Relaxed structures from a DFT study of Sc on Ta's site at the 1/2⟨111⟩ edge dislocation in Ta (Im-3m)

They can include metastable forms and reference structures, such as a clean host or a free molecule. Learned potentials proposed many of the starting structures, and made any amorphous part.

The defect in the dipole's cell (ScTa413), relaxed in PBEsol with the first 233 atoms held:
414
Lattice="32.7401 0 0 0.522 27.8847 -2.6796 0 0 8.0389" pbc="T T T"
Ta 11.855 17.828 -1.352
Ta 6.124 22.392 -1.351
Ta 9.01 22.459 -1.354
Ta 11.891 22.471 -1.352
Ta 3.021 26.77 -1.357
Ta 6.016 26.922 -1.368
Ta 8.977 27.024 -1.365
Ta 6.289 17.736 -1.341
Ta 9.064 17.816 -1.35
Ta 11.919 27.045 -1.347
Ta 14.866 26.98 -1.337
Ta 6.184 5.792 -0.051
Ta 9.29 5.956 -0.074
Ta 5.526 10.532 -0.064
Ta 8.22 10.731 -0.057
Ta 0.45 1.016 0.001
Ta 18.372 1.148 -0.014
Ta 3.452 1.175 -0.011
Ta 6.456 1.334 -0.024
Ta 15.372 1.312 -0.002
Ta 9.433 1.44 -0.022
Ta 12.394 1.43 0
Ta 24.4 5.441 -0.013
Ta 27.278 5.415 -0.011
Ta 30.16 5.448 -0.01
Ta 0.31 5.53 -0.017
Ta 21.514 5.519 -0.007
Ta 3.221 5.647 -0.031
Ta 18.609 5.633 0.006
Ta 15.654 5.775 0.022
Ta 32.836 10.195 -0.029
Ta 2.827 10.346 -0.049
Ta 16.301 10.52 0.037
Ta 13.612 10.721 0.035
Ta 10.917 10.816 -0.008
Ta 5.425 15.317 -0.012
Ta 8.166 15.443 -0.017
Ta 13.68 15.44 -0.005
Ta 10.923 15.487 -0.01
Ta 5.278 20.05 0.007
Ta 8.097 20.133 -0.005
Ta 13.757 20.134 -0.019
Ta 10.927 20.164 -0.012
Ta 5.075 24.625 -0.025
Ta 8.014 24.724 -0.022
Ta 13.852 24.733 -0.004
Ta 10.933 24.766 -0.014
Ta 12.561 5.95 0.053
Ta 7.46 8.271 1.176
Ta 10.058 8.4 1.231
Ta 26.304 3.124 1.326
Ta 29.222 3.143 1.336
Ta 23.382 3.18 1.318
Ta 32.152 3.226 1.341
Ta 20.44 3.291 1.316
Ta 2.375 3.358 1.334
Ta 17.459 3.445 1.331
Ta 5.379 3.523 1.317
Ta 14.437 3.62 1.349
Ta 8.407 3.675 1.308
Ta 11.422 3.705 1.332
Ta 26.337 7.727 1.329
Ta 29.168 7.74 1.324
Ta 23.509 7.775 1.338
Ta 31.992 7.807 1.313
Ta 2.052 7.918 1.29
Ta 4.8 8.064 1.252
Ta 4.556 12.866 1.307
Ta 7.261 13.045 1.297
Ta 10 13.134 1.318
Ta 7.211 17.77 1.335
Ta 9.994 17.827 1.328
Ta 12.784 17.816 1.326
Ta 4.193 22.325 1.336
Ta 7.087 22.419 1.327
Ta 9.971 22.469 1.326
Ta 12.85 22.462 1.329
Ta 4.022 26.824 1.318
Ta 15.854 26.941 1.343
Ta 7.006 26.964 1.311
Ta 9.959 27.041 1.319
Ta 12.899 27.032 1.338
Ta 20.7 7.869 1.353
Ta 17.931 8 1.388
Ta 15.235 8.176 1.435
Ta 15.479 12.982 1.357
Ta 12.756 13.113 1.352
Ta 4.455 17.65 1.35
Ta 12.629 8.385 1.503
Ta 4.202 5.692 2.644
Ta 7.202 5.856 2.614
Ta 10.363 5.958 2.646
Ta 1.011 10.242 2.645
Ta 3.728 10.404 2.624
Ta 6.424 10.602 2.617
Ta 9.121 10.777 2.63
Ta 1.449 1.067 2.677
Ta 4.454 1.229 2.664
Ta 16.371 1.258 2.674
Ta 7.45 1.376 2.654
Ta 13.385 1.398 2.68
Ta 10.42 1.453 2.664
Ta 25.359 5.426 2.667
Ta 28.238 5.42 2.67
Ta 22.477 5.488 2.669
Ta 31.122 5.47 2.668
Ta 1.277 5.566 2.659
Ta 19.581 5.592 2.681
Ta 16.645 5.724 2.694
Ta 13.601 5.907 2.734
Ta 17.199 10.456 2.713
Ta 14.51 10.66 2.716
Ta 11.815 10.803 2.696
Ta 3.613 15.205 2.676
Ta 6.336 15.366 2.664
Ta 14.595 15.405 2.675
Ta 9.084 15.467 2.664
Ta 11.843 15.481 2.672
Ta 6.216 20.083 2.682
Ta 9.04 20.15 2.671
Ta 11.871 20.161 2.666
Ta 3.096 24.533 2.661
Ta 6.058 24.664 2.655
Ta 8.988 24.746 2.66
Ta 14.828 24.707 2.678
Ta 11.906 24.763 2.67
Ta 8.321 8.349 3.827
Ta 5.696 8.124 3.917
Ta 27.276 3.122 4.009
Ta 21.424 3.248 3.995
Ta 24.357 3.154 4
Ta 30.196 3.165 4.017
Ta 0.395 3.265 4.02
Ta 3.371 3.411 4.008
Ta 18.457 3.39 4.005
Ta 6.389 3.582 3.99
Ta 15.448 3.561 4.022
Ta 9.412 3.696 3.997
Ta 12.428 3.689 4.02
Ta 27.281 7.724 4.008
Ta 0.189 7.84 3.988
Ta 21.633 7.833 4.026
Ta 24.45 7.754 4.015
Ta 30.111 7.757 4.001
Ta 2.975 7.963 3.957
Ta 10.906 8.393 4.021
Ta 2.755 12.745 3.994
Ta 5.456 12.93 3.983
Ta 8.17 13.087 3.979
Ta 10.92 13.139 4.009
Ta 13.668 13.081 4.038
Ta 5.37 17.695 4.024
Ta 8.136 17.797 4.011
Ta 10.925 17.831 4.008
Ta 13.711 17.797 4.004
Ta 5.159 22.36 4.012
Ta 8.049 22.442 4.005
Ta 13.809 22.446 4.009
Ta 10.931 22.473 4.006
Ta 2.019 26.716 4.007
Ta 5.021 26.875 3.994
Ta 16.845 26.896 4.022
Ta 7.993 26.998 3.992
Ta 10.939 27.048 4.005
Ta 13.882 27.01 4.021
Ta 18.849 7.953 4.055
Ta 16.126 8.109 4.093
Ta 13.497 8.335 4.184
Ta 17.372 1.202 5.349
Ta 5.456 1.284 5.339
Ta 8.444 1.413 5.335
Ta 26.318 5.417 5.347
Ta 29.198 5.43 5.35
Ta 23.439 5.462 5.347
Ta 32.085 5.498 5.346
Ta 2.246 5.605 5.333
Ta 5.189 5.74 5.317
Ta 8.249 5.922 5.276
Ta 1.921 10.292 5.318
Ta 4.627 10.466 5.299
Ta 7.32 10.672 5.3
Ta 10.018 10.806 5.327
Ta 7.25 15.409 5.342
Ta 10.004 15.482 5.346
Ta 12.814 20.15 5.343
Ta 9.983 20.16 5.349
Ta 4.088 24.581 5.337
Ta 7.038 24.697 5.336
Ta 9.961 24.76 5.342
Ta 32.195 0.968 5.363
Ta 2.45 1.121 5.352
Ta 11.407 1.449 5.353
Ta 14.378 1.357 5.36
Ta 20.549 5.554 5.356
Ta 17.63 5.677 5.368
Ta 14.644 5.837 5.394
Ta 11.507 5.959 5.377
Ta 18.097 10.394 5.388
Ta 15.404 10.589 5.397
Ta 12.712 10.77 5.39
Ta 4.518 15.263 5.351
Ta 12.762 15.465 5.354
Ta 4.345 20.013 5.374
Ta 7.156 20.11 5.358
Ta 12.879 24.753 5.352
Ta 9.189 8.391 6.52
Ta 3.892 8.011 6.624
Ta 6.586 8.191 6.572
Ta 25.331 3.135 6.682
Ta 28.249 3.129 6.692
Ta 22.405 3.211 6.675
Ta 31.172 3.193 6.699
Ta 1.382 3.31 6.697
Ta 19.451 3.338 6.679
Ta 4.373 3.466 6.682
Ta 16.456 3.501 6.696
Ta 7.401 3.637 6.664
Ta 10.419 3.708 6.684
Ta 13.432 3.663 6.708
Ta 25.393 7.737 6.691
Ta 28.225 7.728 6.686
Ta 22.569 7.802 6.701
Ta 31.052 7.78 6.677
Ta 1.123 7.877 6.66
Ta 19.771 7.909 6.722
Ta 3.656 12.804 6.67
Ta 6.357 12.991 6.659
Ta 14.575 13.037 6.719
Ta 9.083 13.117 6.666
Ta 11.839 13.132 6.7
Ta 17.023 8.051 6.76
Ta 14.357 8.252 6.83
Ta 11.758 8.401 6.805
Ta 25.494 17.114 -1.396
Ta 22.807 17.294 -1.407
Ta 20.109 17.486 -1.391
Ta 17.39 17.649 -1.373
Ta 14.636 17.769 -1.359
Ta 23.568 22.051 -1.398
Ta 20.575 22.208 -1.372
Ta 17.659 22.332 -1.36
Ta 14.77 22.424 -1.351
Ta 26.805 26.441 -1.353
Ta 23.831 26.532 -1.366
Ta 20.84 26.683 -1.355
Ta 28.181 17.074 -1.314
Ta 30.883 17.222 -1.302
Ta 0.837 17.424 -1.304
Ta 3.544 17.599 -1.323
Ta 26.734 21.936 -1.343
Ta 29.988 21.98 -1.289
Ta 33.026 22.151 -1.325
Ta 3.224 22.285 -1.338
Ta 29.768 26.479 -1.339
Ta 32.758 26.61 -1.345
Ta 17.841 26.846 -1.341
Ta 24.706 19.574 -0.24
Ta 22.08 19.771 -0.099
Ta 19.358 19.932 -0.061
Ta 27.272 0.842 -0.009
Ta 24.328 0.878 -0.026
Ta 30.218 0.893 0.003
Ta 21.366 0.99 -0.027
Ta 24.495 10.088 -0.008
Ta 27.283 10.054 -0.011
Ta 30.072 10.092 -0.015
Ta 21.73 10.191 0.003
Ta 18.999 10.337 0.022
Ta 27.29 14.733 -0.012
Ta 24.542 14.805 -0.041
Ta 30.037 14.802 0.022
Ta 21.826 14.959 -0.039
Ta 32.749 14.962 0.012
Ta 2.71 15.147 0.002
Ta 19.129 15.146 -0.023
Ta 16.416 15.312 -0.011
Ta 27.295 19.465 0.013
Ta 2.491 19.926 0.038
Ta 16.574 20.052 -0.029
Ta 25.781 24.202 -0.016
Ta 28.807 24.191 0.003
Ta 22.755 24.329 -0.027
Ta 31.832 24.316 0.002
Ta 2.102 24.481 -0.013
Ta 19.754 24.496 -0.008
Ta 16.786 24.638 0.001
Ta 32.508 19.768 0.071
Ta 29.876 19.55 0.163
Ta 26.362 12.4 1.327
Ta 29.124 12.418 1.335
Ta 23.61 12.479 1.319
Ta 31.871 12.525 1.331
Ta 20.883 12.625 1.332
Ta 1.853 12.687 1.319
Ta 18.179 12.797 1.345
Ta 26.387 17.05 1.301
Ta 23.695 17.231 1.266
Ta 21.01 17.425 1.284
Ta 18.299 17.597 1.299
Ta 15.557 17.735 1.317
Ta 24.575 22.006 1.26
Ta 21.56 22.162 1.301
Ta 18.626 22.296 1.316
Ta 15.731 22.397 1.327
Ta 27.792 26.436 1.337
Ta 24.828 26.491 1.317
Ta 30.762 26.517 1.341
Ta 21.838 26.628 1.321
Ta 1.019 26.663 1.332
Ta 18.838 26.793 1.334
Ta 29.072 17.112 1.377
Ta 31.777 17.29 1.379
Ta 1.733 17.488 1.372
Ta 27.916 21.919 1.353
Ta 31.029 22.048 1.371
Ta 1.27 22.196 1.351
Sc 25.582 19.563 2.487
Ta 22.922 19.703 2.536
Ta 25.451 14.763 2.647
Ta 22.729 14.903 2.636
Ta 20.268 19.884 2.614
Ta 17.509 20.014 2.642
Ta 23.775 24.271 2.645
Ta 28.251 0.849 2.677
Ta 22.356 0.947 2.651
Ta 25.311 0.856 2.657
Ta 31.204 0.927 2.684
Ta 19.371 1.094 2.661
Ta 25.422 10.068 2.669
Ta 28.213 10.059 2.669
Ta 30.997 10.12 2.661
Ta 22.648 10.15 2.679
Ta 19.905 10.284 2.695
Ta 28.207 14.747 2.683
Ta 30.943 14.845 2.7
Ta 0.908 15.026 2.688
Ta 20.028 15.084 2.652
Ta 17.323 15.259 2.664
Ta 0.655 19.825 2.742
Ta 3.414 19.972 2.704
Ta 14.698 20.111 2.658
Ta 26.799 24.177 2.667
Ta 29.811 24.218 2.69
Ta 20.749 24.442 2.665
Ta 32.835 24.369 2.678
Ta 17.77 24.595 2.68
Ta 28.155 19.46 2.818
Ta 30.728 19.633 2.802
Ta 24.526 12.444 3.999
Ta 27.284 12.395 4.01
Ta 30.042 12.446 4.014
Ta 21.788 12.572 4.006
Ta 32.782 12.574 4.008
Ta 19.079 12.738 4.021
Ta 16.38 12.921 4.032
Ta 27.293 17.061 4.023
Ta 24.594 17.16 3.959
Ta 21.909 17.361 3.958
Ta 2.637 17.547 4.042
Ta 19.207 17.542 3.976
Ta 16.476 17.694 3.992
Ta 25.679 21.984 4.01
Ta 22.576 22.098 3.963
Ta 32.024 22.102 4.044
Ta 2.25 22.241 4.026
Ta 19.601 22.257 3.994
Ta 16.695 22.366 4.002
Ta 25.821 26.461 3.996
Ta 28.78 26.454 4.02
Ta 22.838 26.573 3.996
Ta 31.756 26.558 4.018
Ta 19.838 26.737 4.01
Ta 29.985 17.161 4.056
Ta 32.678 17.356 4.059
Ta 28.899 21.933 4.074
Ta 23.841 19.636 5.181
Ta 26.291 0.844 5.343
Ta 23.344 0.907 5.332
Ta 20.37 1.039 5.336
Ta 26.352 10.057 5.348
Ta 29.144 10.072 5.347
Ta 31.918 10.155 5.336
Ta 26.363 14.748 5.34
Ta 23.628 14.843 5.316
Ta 20.924 15.024 5.326
Ta 18.224 15.202 5.34
Ta 26.457 19.505 5.27
Ta 21.176 19.83 5.28
Ta 18.433 19.976 5.315
Ta 15.637 20.084 5.334
Ta 24.78 24.233 5.334
Ta 21.754 24.38 5.338
Ta 29.234 0.867 5.359
Ta 23.57 10.117 5.355
Ta 20.814 10.234 5.368
Ta 29.124 14.769 5.376
Ta 31.847 14.902 5.376
Ta 1.81 15.086 5.365
Ta 15.507 15.361 5.352
Ta 1.575 19.878 5.407
Ta 27.797 24.183 5.354
Ta 30.817 24.259 5.368
Ta 1.103 24.425 5.352
Ta 18.758 24.548 5.355
Ta 15.805 24.675 5.359
Ta 29.025 19.494 5.529
Ta 31.62 19.701 5.453
Ta 25.444 12.418 6.68
Ta 28.204 12.401 6.692
Ta 22.699 12.524 6.681
Ta 30.957 12.482 6.692
Ta 0.948 12.629 6.684
Ta 19.981 12.682 6.696
Ta 17.279 12.858 6.708

The defect in the dipole's cell (ScTa413), relaxed in PBEsol with the first 233 atoms held:
414
Lattice="32.7401 0 0 0.522 27.8847 -2.6796 0 0 8.0389" pbc="T T T"
Ta 11.855 17.828 -1.352
Ta 14.636 17.769 -1.359
Ta 14.77 22.425 -1.352
Ta 9.01 22.459 -1.354
Ta 11.891 22.471 -1.352
Ta 6.016 26.922 -1.368
Ta 8.977 27.024 -1.365
Ta 6.289 17.736 -1.341
Ta 9.064 17.816 -1.35
Ta 11.919 27.045 -1.347
Ta 14.866 26.98 -1.337
Ta 6.184 5.792 -0.051
Ta 9.29 5.956 -0.074
Ta 5.526 10.532 -0.064
Ta 8.22 10.731 -0.057
Ta 18.372 1.148 -0.014
Ta 3.452 1.175 -0.011
Ta 6.456 1.334 -0.024
Ta 15.372 1.312 -0.002
Ta 9.433 1.44 -0.022
Ta 12.394 1.43 0
Ta 24.4 5.441 -0.013
Ta 30.16 5.448 -0.01
Ta 0.31 5.53 -0.017
Ta 21.514 5.519 -0.007
Ta 3.221 5.647 -0.031
Ta 18.609 5.633 0.006
Ta 15.654 5.775 0.022
Ta 24.496 10.09 -0.008
Ta 27.282 10.057 -0.012
Ta 30.071 10.093 -0.016
Ta 21.73 10.191 0.004
Ta 32.836 10.195 -0.029
Ta 2.827 10.346 -0.049
Ta 18.999 10.337 0.022
Ta 16.301 10.52 0.037
Ta 13.612 10.721 0.035
Ta 10.917 10.816 -0.008
Ta 5.425 15.317 -0.012
Ta 16.416 15.313 -0.011
Ta 8.166 15.443 -0.017
Ta 13.68 15.44 -0.005
Ta 10.923 15.487 -0.01
Ta 8.097 20.133 -0.005
Ta 13.757 20.134 -0.019
Ta 16.574 20.053 -0.031
Ta 10.927 20.164 -0.012
Ta 8.014 24.724 -0.022
Ta 13.852 24.733 -0.004
Ta 10.933 24.766 -0.014
Ta 12.561 5.95 0.053
Ta 7.46 8.271 1.176
Ta 10.058 8.4 1.231
Ta 20.44 3.291 1.316
Ta 2.375 3.358 1.334
Ta 17.459 3.445 1.331
Ta 5.379 3.523 1.317
Ta 14.437 3.62 1.349
Ta 8.407 3.675 1.308
Ta 11.422 3.705 1.332
Ta 26.337 7.727 1.329
Ta 29.168 7.74 1.324
Ta 23.509 7.775 1.338
Ta 31.992 7.807 1.313
Ta 2.052 7.918 1.29
Ta 4.8 8.064 1.252
Ta 20.884 12.626 1.33
Ta 1.853 12.686 1.319
Ta 18.179 12.797 1.345
Ta 4.556 12.866 1.307
Ta 7.261 13.045 1.297
Ta 10 13.134 1.318
Ta 15.557 17.735 1.316
Ta 7.211 17.77 1.335
Ta 9.994 17.827 1.328
Ta 12.784 17.816 1.326
Ta 7.087 22.419 1.327
Ta 15.732 22.398 1.326
Ta 9.971 22.469 1.326
Ta 12.85 22.462 1.329
Ta 15.854 26.941 1.343
Ta 7.006 26.964 1.311
Ta 9.959 27.041 1.319
Ta 12.899 27.032 1.338
Ta 20.7 7.869 1.353
Ta 17.931 8 1.388
Ta 15.235 8.176 1.435
Ta 15.479 12.982 1.357
Ta 12.756 13.113 1.352
Ta 12.629 8.385 1.503
Ta 4.202 5.692 2.644
Ta 7.202 5.856 2.614
Ta 10.363 5.958 2.646
Ta 1.011 10.242 2.645
Ta 3.728 10.404 2.624
Ta 6.424 10.602 2.617
Ta 9.121 10.777 2.63
Ta 4.454 1.229 2.664
Ta 16.371 1.258 2.674
Ta 7.45 1.376 2.654
Ta 13.385 1.398 2.68
Ta 10.42 1.453 2.664
Ta 25.359 5.426 2.667
Ta 28.238 5.42 2.67
Ta 22.477 5.488 2.669
Ta 31.122 5.47 2.668
Ta 1.277 5.566 2.659
Ta 19.581 5.592 2.681
Ta 16.645 5.724 2.694
Ta 13.601 5.907 2.734
Ta 25.423 10.071 2.669
Ta 28.213 10.061 2.667
Ta 30.996 10.12 2.661
Ta 22.649 10.151 2.679
Ta 19.905 10.285 2.695
Ta 17.199 10.456 2.713
Ta 14.51 10.66 2.716
Ta 11.815 10.803 2.696
Ta 17.322 15.259 2.665
Ta 6.336 15.366 2.664
Ta 14.595 15.405 2.675
Ta 9.084 15.467 2.664
Ta 11.843 15.481 2.672
Ta 9.04 20.15 2.671
Ta 14.699 20.112 2.657
Ta 11.871 20.161 2.666
Ta 8.988 24.746 2.66
Ta 14.828 24.707 2.678
Ta 11.906 24.763 2.67
Ta 8.321 8.349 3.827
Ta 5.696 8.124 3.917
Ta 3.371 3.411 4.008
Ta 18.457 3.39 4.005
Ta 6.389 3.582 3.99
Ta 15.448 3.561 4.022
Ta 9.412 3.696 3.997
Ta 12.428 3.689 4.02
Ta 27.281 7.724 4.008
Ta 0.189 7.84 3.988
Ta 21.633 7.833 4.026
Ta 24.45 7.754 4.015
Ta 30.111 7.757 4.001
Ta 2.975 7.963 3.957
Ta 10.906 8.393 4.021
Ta 2.755 12.745 3.994
Ta 19.079 12.739 4.021
Ta 5.456 12.93 3.983
Ta 16.379 12.921 4.033
Ta 8.17 13.087 3.979
Ta 10.92 13.139 4.009
Ta 13.668 13.081 4.038
Ta 16.476 17.695 3.991
Ta 8.136 17.797 4.011
Ta 10.925 17.831 4.008
Ta 13.711 17.797 4.004
Ta 8.049 22.442 4.005
Ta 13.809 22.446 4.009
Ta 10.931 22.473 4.006
Ta 16.845 26.896 4.022
Ta 7.993 26.998 3.992
Ta 10.939 27.048 4.005
Ta 13.882 27.01 4.021
Ta 18.849 7.953 4.055
Ta 16.126 8.109 4.093
Ta 13.497 8.335 4.184
Ta 17.372 1.202 5.349
Ta 5.456 1.284 5.339
Ta 8.444 1.413 5.335
Ta 26.318 5.417 5.347
Ta 29.198 5.43 5.35
Ta 23.439 5.462 5.347
Ta 32.085 5.498 5.346
Ta 2.246 5.605 5.333
Ta 5.189 5.74 5.317
Ta 8.249 5.922 5.276
Ta 26.352 10.06 5.348
Ta 29.143 10.073 5.346
Ta 31.918 10.155 5.336
Ta 1.921 10.292 5.318
Ta 4.627 10.466 5.299
Ta 7.32 10.672 5.3
Ta 10.018 10.806 5.327
Ta 18.225 15.203 5.339
Ta 7.25 15.409 5.342
Ta 10.004 15.482 5.346
Ta 12.814 20.15 5.343
Ta 15.638 20.085 5.333
Ta 9.983 20.16 5.349
Ta 7.038 24.697 5.336
Ta 9.961 24.76 5.342
Ta 11.407 1.449 5.353
Ta 14.378 1.357 5.36
Ta 20.549 5.554 5.356
Ta 17.63 5.677 5.368
Ta 14.644 5.837 5.394
Ta 11.507 5.959 5.377
Ta 23.571 10.117 5.355
Ta 20.815 10.236 5.369
Ta 18.097 10.394 5.388
Ta 15.404 10.589 5.397
Ta 12.712 10.77 5.39
Ta 4.518 15.263 5.351
Ta 15.508 15.362 5.352
Ta 12.762 15.465 5.354
Ta 7.156 20.11 5.358
Ta 15.805 24.675 5.359
Ta 12.879 24.753 5.352
Ta 9.189 8.391 6.52
Ta 3.892 8.011 6.624
Ta 6.586 8.191 6.572
Ta 1.382 3.31 6.697
Ta 19.451 3.338 6.679
Ta 4.373 3.466 6.682
Ta 16.456 3.501 6.696
Ta 7.401 3.637 6.664
Ta 10.419 3.708 6.684
Ta 13.432 3.663 6.708
Ta 25.393 7.737 6.691
Ta 28.225 7.728 6.686
Ta 22.569 7.802 6.701
Ta 31.052 7.78 6.677
Ta 1.123 7.877 6.66
Ta 19.771 7.909 6.722
Ta 19.98 12.682 6.695
Ta 3.656 12.804 6.67
Ta 17.279 12.858 6.708
Ta 6.357 12.991 6.659
Ta 14.575 13.037 6.719
Ta 9.083 13.117 6.666
Ta 11.839 13.132 6.7
Ta 17.023 8.051 6.76
Ta 14.357 8.252 6.83
Ta 11.758 8.401 6.805
Ta 26.594 21.892 -1.468
Ta 25.498 17.116 -1.397
Ta 22.805 17.303 -1.402
Ta 20.114 17.493 -1.39
Ta 17.393 17.649 -1.372
Ta 23.515 22.064 -1.393
Ta 20.561 22.208 -1.371
Ta 17.654 22.33 -1.359
Ta 6.126 22.392 -1.35
Ta 26.803 26.432 -1.353
Ta 23.823 26.534 -1.358
Ta 29.773 26.488 -1.351
Ta 3.022 26.772 -1.359
Ta 28.197 17.055 -1.336
Ta 30.896 17.209 -1.306
Ta 0.843 17.423 -1.305
Ta 3.548 17.599 -1.324
Ta 29.996 21.97 -1.291
Ta 33.039 22.152 -1.326
Ta 3.231 22.287 -1.339
Ta 32.758 26.608 -1.347
Ta 20.83 26.688 -1.349
Ta 17.837 26.848 -1.34
Ta 24.733 19.573 -0.18
Ta 27.305 19.438 -0.067
Ta 22.091 19.778 -0.084
Ta 19.361 19.929 -0.054
Ta 27.272 0.839 -0.01
Ta 24.329 0.877 -0.023
Ta 30.217 0.889 0.001
Ta 0.45 1.016 -0.002
Ta 21.364 0.994 -0.023
Ta 27.278 5.415 -0.011
Ta 27.285 14.736 -0.018
Ta 24.537 14.804 -0.045
Ta 30.04 14.791 0.016
Ta 21.828 14.969 -0.035
Ta 32.754 14.957 0.011
Ta 2.713 15.145 0
Ta 19.128 15.146 -0.025
Ta 2.496 19.926 0.035
Ta 5.281 20.05 0.006
Ta 25.775 24.189 -0.029
Ta 22.742 24.332 -0.017
Ta 28.819 24.257 -0.026
Ta 31.828 24.312 -0.003
Ta 2.104 24.484 -0.017
Ta 19.74 24.5 -0.005
Ta 5.077 24.626 -0.025
Ta 16.781 24.639 0.001
Ta 32.514 19.766 0.067
Ta 29.895 19.521 0.175
Ta 26.304 3.126 1.327
Ta 29.222 3.143 1.334
Ta 23.382 3.181 1.319
Ta 32.152 3.227 1.34
Ta 26.361 12.402 1.322
Ta 29.123 12.416 1.331
Ta 23.609 12.483 1.32
Ta 31.872 12.522 1.331
Ta 26.395 17.07 1.293
Ta 23.698 17.234 1.278
Ta 21.011 17.431 1.285
Ta 4.457 17.649 1.35
Ta 18.303 17.599 1.302
Sc 27.792 21.929 1.333
Ta 24.506 21.998 1.275
Ta 1.283 22.198 1.348
Ta 21.535 22.162 1.306
Ta 4.196 22.324 1.335
Ta 18.619 22.291 1.317
Ta 27.788 26.441 1.33
Ta 24.821 26.494 1.32
Ta 30.76 26.513 1.337
Ta 21.831 26.635 1.326
Ta 1.018 26.663 1.33
Ta 4.023 26.825 1.318
Ta 18.834 26.795 1.336
Ta 29.093 17.09 1.363
Ta 31.791 17.28 1.378
Ta 1.742 17.485 1.369
Ta 31.061 22.036 1.373
Ta 25.597 19.493 2.478
Ta 25.446 14.769 2.64
Ta 22.728 14.908 2.64
Ta 22.986 19.72 2.581
Ta 20.28 19.882 2.614
Ta 17.508 20.013 2.645
Ta 22.357 0.946 2.655
Ta 25.31 0.858 2.658
Ta 28.251 0.854 2.677
Ta 31.206 0.929 2.684
Ta 1.45 1.068 2.676
Ta 19.37 1.096 2.663
Ta 28.205 14.74 2.675
Ta 30.948 14.837 2.699
Ta 0.913 15.023 2.686
Ta 20.027 15.087 2.65
Ta 3.615 15.204 2.676
Ta 0.672 19.824 2.735
Ta 3.418 19.971 2.703
Ta 6.217 20.082 2.682
Ta 26.749 24.249 2.687
Ta 29.796 24.207 2.689
Ta 23.747 24.282 2.658
Ta 20.734 24.45 2.671
Ta 32.835 24.365 2.672
Ta 3.099 24.534 2.659
Ta 17.764 24.596 2.679
Ta 6.06 24.665 2.655
Ta 28.181 19.446 2.758
Ta 30.755 19.616 2.823
Ta 25.574 21.945 3.948
Ta 27.276 3.126 4.009
Ta 21.425 3.249 3.995
Ta 24.358 3.156 4.001
Ta 30.196 3.166 4.016
Ta 0.394 3.265 4.02
Ta 24.523 12.447 3.999
Ta 27.282 12.396 4.005
Ta 30.042 12.442 4.012
Ta 21.788 12.574 4.005
Ta 32.783 12.572 4.007
Ta 27.292 17.047 3.994
Ta 24.594 17.171 3.961
Ta 21.909 17.37 3.961
Ta 2.641 17.545 4.042
Ta 19.21 17.548 3.976
Ta 5.371 17.695 4.024
Ta 22.519 22.12 3.979
Ta 32.046 22.099 4.043
Ta 2.257 22.243 4.025
Ta 19.585 22.251 3.992
Ta 5.162 22.36 4.011
Ta 16.691 22.365 4.003
Ta 28.772 26.44 4.012
Ta 25.805 26.476 4.008
Ta 22.828 26.583 4.004
Ta 31.76 26.555 4.015
Ta 2.021 26.717 4.005
Ta 19.832 26.742 4.014
Ta 5.021 26.876 3.994
Ta 29.992 17.147 4.051
Ta 32.686 17.353 4.058
Ta 28.98 21.905 4.131
Ta 26.464 19.457 5.187
Ta 23.868 19.654 5.224
Ta 26.292 0.849 5.341
Ta 23.342 0.913 5.333
Ta 20.367 1.044 5.339
Ta 26.363 14.747 5.33
Ta 23.63 14.854 5.316
Ta 20.927 15.029 5.327
Ta 21.189 19.834 5.284
Ta 18.436 19.974 5.316
Ta 24.756 24.231 5.332
Ta 27.783 24.161 5.349
Ta 1.106 24.427 5.346
Ta 21.731 24.394 5.347
Ta 4.093 24.583 5.336
Ta 29.235 0.866 5.36
Ta 32.193 0.966 5.361
Ta 2.45 1.121 5.352
Ta 29.126 14.761 5.365
Ta 31.852 14.895 5.375
Ta 1.812 15.085 5.362
Ta 1.58 19.878 5.406
Ta 4.348 20.013 5.373
Ta 30.814 24.253 5.363
Ta 18.748 24.551 5.357
Ta 29.027 19.475 5.526
Ta 31.626 19.701 5.457
Ta 25.331 3.136 6.684
Ta 28.249 3.129 6.691
Ta 22.405 3.213 6.676
Ta 31.173 3.192 6.698
Ta 25.441 12.42 6.679
Ta 28.203 12.401 6.687
Ta 22.696 12.526 6.681
Ta 30.959 12.478 6.692
Ta 0.95 12.626 6.683
